| Crystal | Symmetry | System | Method | Remark | Result |
|---|---|---|---|---|---|
| a-InGaZnO (In:Ga:Zn = 2:1:2) | - | In atom (bonded to 4 O; 3.61 Å from the defect) at an O vacancy with one H 2.1 Å away (charge -1; as H on metal; the missing O was bonded to 3 In and 1 Zn; the metals nearest to the vacant site are Zn at 1.7 Å, In at 1.7 Å, In at 2.1 Å, In at 2.6 Å and Zn at 3.6 Å) | r2SCAN | such values missed their lab check, which had only other elements; a learned potential made the glass; it may ionize in a larger cell; metals trap two of the electrons, and in HSE06 such forms are almost never as stable as charge +1 | quadrupole coupling C_Q of ¹¹⁵In -279 MHz; field-gradient asymmetry η 0.47 |
| titanium | No. 194 | substrate-free layer, 3.01 nm thick, parallel to the (0001) plane, 13-layer slab | r2SCAN | magnetic here, unlike the bulk, perhaps spuriously; functionals differ widely on its moments | largest atomic magnetic moment 0.91 μB; lowest atomic magnetic moment (negative if opposed to the largest) -0.27 μB; net sum of the atomic magnetic moments (per 13-atom cell) 1.38 μB |
| volume diffusion of titanium in ruthenium | - | - | r2SCAN+rVV10 | the same calculation in r2SCAN missed its lab check | migration barrier of the pair of substitutional Ti and a vacancy on Ru sites 2.35 eV |
| wurtzite GaN | P63mc | Sr on Ga's site, charge -1, atom: Ga with 4 N at 1.88 to 1.98 Å, 3.2 Å from the defect | r2SCAN | - | Bader charge of Ga (ground state) 1.60 e; change in the Bader charge of Ga (from the perfect crystal) -0.01 e |
| bixbyite indium(III) oxide | - | hafnium-for-indium substitution adjacent to a zinc-for-indium substitution, charge +1, spin 1/2, on the In site with 6 O at a mean 2.19 Å and the In site with 6 O at a mean 2.19 Å, about C1 symmetry, nucleus: O with 1 Zn at 2.08 Å and 3 In at 2.24 to 2.43 Å, with the most spin | HSE06 | a lower, rearranged state exists | principal ¹⁷O hyperfine value (smallest in size) 33.6 MHz; principal ¹⁷O hyperfine value (middle in size) 34.5 MHz; principal ¹⁷O hyperfine value (largest in size) -209 MHz; core-polarization part of the isotropic ¹⁷O hyperfine coupling 71.1 MHz |
| Si–Si bond cleavage in the SiGe cluster model SiF3-Si(SiH3)2GeH3 by HF2⁻ in aqueous solution | - | plus 3 explicit H2O, etchant conc. 1 M, proceeding associatively | PBE0-D3(BJ)/SMD//B3LYP-D4 | this method missed its lab check; no saddle was found, so a constrained structure stands in for it | Gibbs energy of the first transition state relative to the separated reactants (Si-F forms, 25 °C) 31.7 kJ/mol |
| a free-standing (100) film of 4 cation layers cut from cubic (fluorite, Fm-3m) CeO2 | - | bare | HSE06 on r2SCAN+rVV10 geometries | not checked against measurements | surface energy (mean of both faces) 1.49 J/m2; energy relative to the bulk cubic (fluorite, Fm-3m) phase 682.2 meV per cation; magnitude of the difference between its faces' vacuum levels 0.01 eV |
| SiO2/Si3N4 | - | Si atom (bonded to 4 N at 1.69 to 1.90 Å; 4.9 Å from the defect's centre; 2.4 Å into the amorphous Si3N4 from the interface) at a Si dangling bond (backed by three N) with Al in place of the Si (charge 0; 1.8 Å into the amorphous Si3N4 from the interface) in a stack | HSE06 ΔSCF | atoms' shifts narrowly missed their lab check; one small model of the interface; the frozen core made Si's shifts 12% too large in test molecules | core-level Si 2p binding-energy shift (relative to the mean line inside the amorphous Si3N4 without the defect) 1.01 eV |